Computed values

As measured, SiO2 (quartz, P3121) has a mean surface energy of 0.78 J/m² (powder). According to PBE, the (0001) surface of quartz (SiO$_{2}$) in P3$_{2}$21 (7.3-Å-thick slab) (remark: doubtful: it includes the strain energy of another functional's geometry) has a surface energy of 2.20 J m-2.
According to PBE, TiGe$_{2}$O$_{6}$ in C222 (remark: doubtful) has a harmonic mean of the directional hole effective masses of 3.531 m_e.
According to PBE, Ti$_{3}$VCN in Imm2 has a lattice constant a of 4.060 Å, a unit-cell parameter b of 4.233 Å, a unit cell dimension c of 8.765 Å, a D$_{calc}$ of 4.862 g cm⁻³, an average nearest-neighbor distance ⟨d$_{NN}$⟩ of 2.032 Å and a minimum nearest-neighbour distance of 2.002 Å.
According to r2SCAN, an ordered Sc$_{0.8}$In$_{0.2}$N(100) slab in C2/m (13.8-Å-thick slab) has an E$_{vac}$ − E$_{CBM}$ of 3.32 eV.
At the PBE+rVV10L level, a sheet of Ga4TeSe3 in P2/m (1 layer) (remark: doubtful) shows an E$_{vac}$ − E$_{VBM}$ of 5.41 eV.
At the LDA level, Mg$_{4}$SnGeSi$_{2}$N$_{8}$ in P1 shows a formation energy from the elements of -1.28 eV atom⁻¹.
According to PBE, a 2D slab of HfNI in R-3m (1L) has an E$_{vac}$ − E$_{VBM}$ of 5.02 eV.
At the PBE level, Ba$_{3}$SrTaNbO$_{9}$ in P3m1 shows an atomic volume of 16.1 Å^3/atom.